{"compound": "Ni (nickel)", "system": "In_Ni-V_Ni associate, at the global minimum of its migration energy profile", "method": "RPBE", "remark": "this method missed its lab check", "V_rel [Å3]": 5.1}
{"compound": "beta-gallium sesquioxide", "system": "Al_Ga-Be_Ga associate, charge +1, spin 1, on the Ga site with 4 O at a mean 1.84 Å and the Ga site with 6 O at a mean 2.00 Å, about C1 symmetry, nucleus: O with 1 Be at 1.80 Å and 2 Ga at 2.16 to 2.18 Å, with the most spin", "method": "HSE06 hybrid DFT", "PAW-sphere p spin population of the atom [electrons]": 0.736}
{"compound": "Sb₂Te₃ (diantimony tritelluride)", "space_group": "R3̄m", "system": "tetradymite structure, [21̄1̄0] tension, transverse and shear stresses relaxed", "method": "r²SCAN+rVV10", "σ_true at 1% tensile strain [GPa]": 0.57, "σ_true at 2.5% tensile strain [GPa]": 1.34, "σ_true at 5% tensile strain [GPa]": 2.51}
{"compound": "wurtzite AlN", "space_group": "P63mc", "system": "Re on Al's site, charge -1, spin 5/2, about C3v symmetry, nucleus: N with 3 Al at 1.84 to 1.85 Å and 1 Re at 2.15 Å, 2.15 Å from the atom with the most spin, mean of 3 alike", "method": "PBEsol on HSE06 geometries", "¹⁴N Fermi contact hyperfine constant [MHz]": 1.91, "axial part b of the ¹⁴N hyperfine interaction (A∥ = a_iso + 2b) [MHz]": -0.16, "¹⁴N nuclear quadrupole coupling constant [MHz]": 0.73, "Voronoi spin population of the atom [electrons]": 0.232}
{"compound": "Cl/Si(100)-(2×1) with Cl-Si-Si-Cl dimers", "system": "etch step Cl2(g) → Cl (held as an anion, near the surface but with no covalent bond to it) + Cl (on the site's neighbour Si and the site's own Si), with the surface's Si-Si (the named bond) parted (the first reaction of Cl2 near the Si-Si back bond of (*Ge)(*Si)SiCl2; once the site has reacted with 1 Cl2; Ge in place of one of the site's Si neighbours), 1.18 nm² surface cell", "method": "transition-state theory on rev-vdW-DF2//r²SCAN+rVV10", "remark": "r2SCAN+rVV10 missed its lab check on barriers; another bond may react more easily; includes the strain of a crowded layer", "log₁₀[r(1 Torr, 25 °C)/s⁻¹] for reaction from the gas phase (r per free site)": -6.7, "log₁₀[r(1 Torr, 250 °C)/s⁻¹] for reaction from the gas phase (r per free site)": -2.7, "log₁₀[r(1 Torr, 600 °C)/s⁻¹] for reaction from the gas phase (r per free site)": -0.4, "log10 k (k in s⁻¹, reaction from the adsorbed state, 25 °C)": -0.2, "log10 k (k in s⁻¹, reaction from the adsorbed state, 250 °C)": 5.0}
{"compound": "V (vanadium metal)", "space_group": "Im3̄m", "system": "diffusion of interstitial boron", "method": "RPBE on rescaled r²SCAN geometries", "remark": "the same calculation in r2SCAN missed its lab check on diffusivities; run without spin, though r2SCAN would give the crystal moments", "migration barrier for 3D diffusion without ZPE correction [eV]": 0.55, "3D diffusion barrier with r2SCAN zero-point correction [eV]": 0.52}
{"compound": "HF₂⁻-induced splitting of Ge(OH)-OGeOH (GeO model cluster) at its Ge–O bond under aqueous conditions", "system": "plus 3 explicit H2O, etchant conc. 1 M, proceeding associatively", "method": "r²SCAN-D4/SMD//B3LYP-D4", "remark": "this method missed its lab check", "ΔG_RC relative to isolated reactants (T = 25 °C) [kJ/mol]": 22.5, "ΔG(INT1, adduct) at 25 °C relative to separated reactants [kJ/mol]": -32.1, "ΔG(separated reactants → TS2) at 25 °C (H transfer) [kJ/mol]": -24.3, "G_rel of intermediate 2 (adduct, 25 °C, reference: reactants at infinite separation) [kJ/mol]": -27.4, "Gibbs energy of the third transition state relative to the separated reactants (2 Ge-O bonds form and Ge-O breaks, 25 °C) [kJ/mol]": 25.2, "Gibbs free energy of the product complex relative to the separated reactants at 25 °C [kJ/mol]": -52.4}
{"compound": "amorphous In-Zn-O with In:Zn = 2:1", "system": "O atom (bonded to 5 In; to 4 In without the defect; 2.58 Å from the defect) at interstitial H (charge -1; as H on metal; nearest metals In at 2.0 Å, In at 2.1 Å, In at 2.8 Å, In at 3.0 Å and Zn at 3.0 Å)", "method": "r2SCAN meta-GGA", "remark": "such values missed their lab check; a learned potential made the glass; usually not the lowest form at this charge; includes a lasting rearrangement of the glass", "oxygen-17 quadrupolar coupling C_Q [MHz]": 1.07, "EFG tensor asymmetry": 0.39}
{"compound": "polar orthorhombic (Pca21) ZrO2 with uncompensated vacancies on 3.12% of the O sites", "system": "clamped to the polar phase's (001) plane at -2% biaxial strain, in its own lowest orientation, Zr32O62 cell", "method": "r2SCAN meta-GGA", "remark": "not checked against measurements", "short lattice constant of the pseudocubic cell [Å]": 4.972, "intermediate edge length of the pseudocubic cell [Å]": 5.177, "pseudocubic long-axis length [Å]": 5.296}
{"compound": "the reaction SiH2Cl2* → SiHCl2* + H* on Ru/Si-terminated CsCl-type RuSi(110) precovered with 12.3 O per nm²", "system": "0.97 nm² cell", "method": "optB88-vdW//rev-vdW-DF2", "remark": "the same calculation in rev-vdW-DF2 missed its lab check on clean surfaces' barriers; the surface itself rearranges; the layer rearranges into a lower form than its reference; an adsorbed state may be short-lived; the layer has a lower arrangement that the search missed; the search may have missed a lower arrangement of the layer; may include a further rebuilding of the surface; no saddle, and the path may rise further", "E_max(proposed path) − E(separately adsorbed products) [eV]": 0.35}
{"compound": "gas-phase reaction MoCl5(NH3) → MoCl5 + NH3", "method": "a collision-limit estimate on CCSD(T)//PBE0-D3(BJ)", "remark": "not checked against measurements", "log10(k∞,max/s⁻¹) at 200 °C": 5.8, "log10(k∞,max/s⁻¹) at 300 °C": 7.8, "log10(k∞,max/s⁻¹) at 400 °C": 9.2}
{"compound": "α-cristobalite SiO2(101) with 4.9 single silanols per nm²", "system": "adsorbed product of the step O-SiH(NMe2)2* + NH3 → O-SiH(NH2)(NMe2)* + HNMe2 (earlier: SiH(NMe2)3 binds at O-H and loses NMe2 as HNMe2), coverage 0.61 per nm²", "method": "r²SCAN on r²SCAN+rVV10 geometries", "remark": "the product may have lower forms", "adsorbate-induced VL shift vs. the surface before adsorption [eV]": -0.54}